Crystal	System	Functional	Remark	Result
Si-terminated IrSi(011) (axes b < a < c) with 5.1 F per nm² preadsorbed plus adsorbed atomic Cl	1.57 nm² of surface per periodic cell	RPBE//rev-vdW-DF2	the same calculation in rev-vdW-DF2 missed its lab check on clean surfaces	ΔE_ads (negative for stable adsorption) -2.18 eV; coverage-induced change in adsorption energy from the clean surface (positive if weaker) 1.11 eV
ZnEt2 adsorbed on fluorinated α-Al2O3(1-102), with 8.2 terminal F and 8.2 bridging F per nm²	adsorbed without dissociation, 0.82/nm²	rev-vdW-DF2//r²SCAN+rVV10	not checked against measurements; the surface is metastable, as it has a lower form; at best metastable, as a reacted form is lower in r2SCAN+rVV10	binding energy to the surface (negative if bound) -0.37 eV
O3/m-ZrO2(001) (clean surface)	adsorbed without dissociation, 0.93/nm²	HSE06-D3//r²SCAN+rVV10	the surface is metastable, as it has a lower form; at best metastable, as a reacted form is lower in r2SCAN+rVV10; a bond of the surface opens	binding energy to the surface (negative if bound) -1.77 eV
WF6 adsorbed on fluorinated MgO(111) with 13.1 bridging F per nm²	adsorbed without dissociation, 1.09/nm²	RPBE-D3//r²SCAN+rVV10	not checked against measurements	binding energy to the surface (negative if bound) -0.31 eV
(CH3)3CNH2 on the (110) surface of molybdenum precovered with 3.6 N(CH3)2 species per nm²	1.12 nm² of surface per periodic cell	RPBE//rev-vdW-DF2	the same calculation in rev-vdW-DF2 missed its lab check on clean surfaces; the layer rearranges into a higher form than its reference, and a lower one may exist	ΔE_ads (negative for stable adsorption) 1.50 eV; coverage-induced change in adsorption energy from the clean surface (positive if weaker) 1.86 eV
Cu(acac)2 adsorbed on Al/Cu-terminated θ-CuAl2(101)	acac: acetylacetonate	optB88-vdW//rev-vdW-DF2	the same calculation in rev-vdW-DF2 missed its lab check; some starts fell apart, so it may be short-lived	ΔE_ads (negative for stable adsorption) -4.74 eV; E_f (vs. Cu(s), CH4(g), H2O(g), H2(g)) 6.78 eV
AlEt3 adsorbed on Si(111), with one Cl on each top Si atom	adsorbed without dissociation, 0.87/nm²	ωB97M-V//r²SCAN+rVV10	not checked against measurements; counts from the monomer, though the vapour can be largely dimers	binding energy to the surface (negative if bound) -0.60 eV
Al(CH3)3 adsorbed on Al/Sc-terminated Al3Sc(111) precovered with 2.5 (MeCp) per nm²	2.03 nm² cell	rev-vdW-DF2	this method missed its lab check on clean surfaces; the surface itself rearranges; may include a further rebuilding of the surface	ΔE_ads (negative for stable adsorption) -0.64 eV